CdH₁₂TeO₉ (R3) (with the lattice vectors of MgH₁₂TeO₉) was studied in DD-RSH-CAM, where its calculated band gap equals 7.33 eV.
Ni₂AuCuSn₄ (P312) was studied in r2SCAN+rVV10, where its calculated band gap equals 0.00 eV.